Compound & Space group & System & measured & Method & Result \\
\hline
intermetallic Ni2Be & I4/mmm, #139 & - & - & PBEsol & volume 9.2 Å³ per atom \\
intermetallic Co5Au3 & Cmmm, #65 & - & - & r2SCAN & bulk modulus 166 GPa \\
Be2Sn2AsP3 & C2 & (101) surface & - & r2SCAN+rVV10 & surface energy 1.12 J/m² \\
KNa2GdI6 (potassium sodium gadolinium iodide) & R3, #146 & - & - & r2SCAN+rVV10 & bulk modulus 16 GPa \\
chalcopyrite TlCuS2 & I-42d, #122 & - & - & r2SCAN & bulk modulus 64 GPa \\
YBiOSe2 & P4/nmm, #129 & - & - & HSE06 & computed band gap 1.02 eV \\
Gd3Ga5O12 & Ia-3d & - & density 7.093 g/cm³ (cubic) & r2SCAN & density 7.10 g/cm³; energy above competing phases -44 meV/atom; cohesive energy 5.79 eV/atom \\
Mg4TeSe2S & P-4m2 & Sb on Te's site & - & the study of a defect (r2SCAN+rVV10, against HSE06's band edges) & defect's formation energy in mid-gap, under the growth that favours it 1.13 eV \\
Cu2MgGeSe4 & I-42m, #121 & - & - & HSE06 & computed least direct gap 1.22 eV; computed band gap with spin-orbit coupling 1.14 eV \\
LiHgAsO4 & Pnma, #62 & - & - & r2SCAN & electrons' distance to the next band at their edge 1.71 eV; holes' least distance to the next band, among the states near their edge 0.00 eV; hole mass in the lightest direction 0.69 mₑ; hole mass in the heaviest direction 16.07 mₑ; distance from the holes' edge to the other spin's 0.00 eV; holes' distance to the next band at their edge 0.05 eV \\
ScP3O9 & P-1 & - & ScP3O9 (I-43d): density 2.48 g/cm³ & r2SCAN & density 2.38 g/cm³; energy above competing phases 9 meV/atom; cohesive energy 5.73 eV/atom \\
L12 FePt3 & Pm-3m & (111) surface & - & r2SCAN & adsorption energy of H by r2SCAN -0.57 eV; adsorption energy of S by r2SCAN -1.76 eV; adsorption energy of H less that of S by r2SCAN 1.20 eV \\
Ba3Ag4Cd4 & Immm & - & - & r2SCAN & shear modulus 14 GPa; Young's modulus 38 GPa \\
inverse spinel NFO & Imma, #74 & - & - & r2SCAN+rVV10 & computed band gap 0.66 eV \\
Hg4Te2SeS & I-42m, #121 & - & - & r2SCAN+rVV10 & net magnetic moment 0.00 μB per atom \\
Cd3O2S & Cc, #9 & - & - & DD-r2SCANH with spin-orbit coupling & computed band gap 1.39 eV \\